DFT results

RPBE//r2SCAN+rVV10 run on initially bare Al(111), after adsorbing 1.2 O per nm², reaction 1/2 O2(g) → O(surface), 0.83 nm² cell (remark: r2SCAN+rVV10 missed its lab check) finished: average reaction energy from zero to this coverage = -3.85 eV
rev-vdW-DF2//r2SCAN+rVV10 run on SiO₂(0001) (α-quartz, 9.7 geminal silanols per nm² as prepared) after adsorption of HCl to a coverage of 2.8 per nm², reaction HCl(g) → HCl(surface, split or whole), 1.44 nm² cell (remark: not checked against measurements) finished: average reaction energy from zero to this coverage = -0.30 eV, coverage-averaged reaction energy, 1.4 nm⁻² → this coverage = -0.30 eV
HSE06//r2SCAN+rVV10 run on initially bare Ge(100), with buckled dimers (p(2×2)), after adsorbing 12.5 Br per nm², reaction HBr(g) → Br(surface) + 1/2 H2(g), 1.28 nm² cell (remark: r2SCAN+rVV10 missed its lab check on metals; a rebuilt layer, which a real surface needn't reach) finished: average reaction energy from zero to this coverage = -0.69 eV
r2SCAN+rVV10 run on Cl-covered RuAl(110) at a coverage of 4.0 Cl atoms/nm², starting from the clean surface, reaction 1/2 Cl2(g) → Cl(surface), 1.00 nm² cell (remark: this method missed its lab check; r2SCAN+rVV10's magnetism here may be an artefact) finished: average reaction energy from zero to this coverage = -2.56 eV, coverage-averaged reaction energy, 1.0 nm⁻² → this coverage = -2.58 eV
RPBE//r2SCAN+rVV10 run on initially bare Pt(111), after adsorbing 7.5 Cl per nm², reaction HCl(g) → Cl(surface) + 1/2 H2(g), 0.80 nm² cell (remark: r2SCAN+rVV10 missed its lab check; r2SCAN+rVV10's magnetism here may be an artefact) finished: average reaction energy from zero to this coverage = 0.17 eV
r2SCAN+rVV10 run on Si(111):H with one H on every top-layer Si atom, plus 6.9 adsorbed H per nm², reaction 1/2 H2(g) → H(surface), 1.15 nm² cell (remark: this method missed its lab check on metals; a rebuilt layer, which a real surface needn't reach) finished: average reaction energy from zero to this coverage = 0.13 eV, coverage-averaged reaction energy, 5.2 nm⁻² → this coverage = 0.23 eV
RPA@PBEsol//r2SCAN+rVV10 run on surface formed by adsorbing HF on bare GaAs(110) at an areal density of 4.4 nm⁻², reaction HF(g) → HF(surface, split or whole), 1.35 nm² cell (remark: r2SCAN+rVV10 missed its lab check on metals) finished: average reaction energy from zero to this coverage = -0.92 eV
rev-vdW-DF2//r2SCAN+rVV10 run on β-Si3N4(0001) with 6.0 F and 6.0 NH per nm², after adsorbing 4.0 HF per nm², reaction HF(g) → HF(surface, split or whole), 1.50 nm² cell (remark: not checked against measurements; a rebuilt layer, which a real surface needn't reach) finished: average reaction energy from zero to this coverage = -0.83 eV, coverage-averaged reaction energy, 2.7 nm⁻² → this coverage = -0.71 eV
r2SCAN+rVV10 run on α-MoO₃(010) (initially bare) after replacement of 3.1 O/nm² with 2 F per O, reaction O(surface) + 2 HF(g) → 2 F(surface) + H2O(g), 1.29 nm² cell (remark: not checked against measurements; a rebuilt layer, which a real surface needn't reach; the slab may be too thin) finished: average reaction energy from zero to this coverage = -0.41 eV, coverage-averaged reaction energy, 1.5 nm⁻² → this coverage = -0.51 eV
r2SCAN+rVV10 run on initially bare Ag(111), after adsorbing 4.6 I per nm², reaction I(g) → I(surface), 0.86 nm² cell (remark: this method missed its lab check) finished: average reaction energy from zero to this coverage = -2.92 eV
HSE06//r2SCAN+rVV10 run on 1L MoS₂, adsorbed oxygen at an areal density of 5.7 atoms/nm², reaction H2O(g) → O(surface) + H2(g), 1.40 nm² cell (remark: not checked against measurements; a rebuilt layer, which a real surface needn't reach) finished: average reaction energy from zero to this coverage = 1.86 eV
r2SCAN+rVV10 run on initially unpassivated molybdenum (110) surface with fluorine adsorbed to an areal density of 14.3 atoms/nm², reaction 1/2 F2(g) → F(surface), 0.84 nm² cell (remark: this method missed its lab check) finished: average reaction energy from zero to this coverage = -4.28 eV, coverage-averaged reaction energy, 10.7 nm⁻² → this coverage = -4.18 eV
RPBE//r2SCAN+rVV10 run on rearranged form of bare β-Ga2O3(010), after adsorbing 7.3 HBr per nm², reaction HBr(g) → HBr(surface, split or whole), 1.37 nm² cell (remark: not checked against measurements; a rebuilt layer, which a real surface needn't reach) finished: average reaction energy from zero to this coverage = -1.17 eV, coverage-averaged reaction energy, 5.1 nm⁻² → this coverage = -0.83 eV
rev-vdW-DF2//r2SCAN+rVV10 run on initially unpassivated tungsten (110) surface with fluorine adsorbed to an areal density of 28.3 atoms/nm², reaction 1/2 F2(g) → F(surface), 0.85 nm² cell (remark: r2SCAN+rVV10 missed its lab check; a rebuilt layer, which a real surface needn't reach) finished: average reaction energy from zero to this coverage = -3.51 eV, coverage-averaged reaction energy, 21.2 nm⁻² → this coverage = -3.17 eV
r2SCAN+rVV10 run on initially clean wurtzite ZnO(101̄0) surface after adsorption of 6.0 HCl molecules per nm², reaction HCl(g) → HCl(surface, split or whole), 1.34 nm² cell (remark: not checked against measurements) finished: average reaction energy from zero to this coverage = -2.04 eV, coverage-averaged reaction energy, 4.5 nm⁻² → this coverage = -1.35 eV
rev-vdW-DF2//r2SCAN+rVV10 run on AlN(10-10), with one F on each top Al and one H on each top N, after replacing 3.2 N per nm² by 3 F each, reaction N(surface) + 3 HF(g) → 3 F(surface) + NH3(g), 0.93 nm² cell (remark: not checked against measurements; a rebuilt layer, which a real surface needn't reach) finished: average reaction energy from zero to this coverage = -2.41 eV, coverage-averaged reaction energy, 2.2 nm⁻² → this coverage = -2.79 eV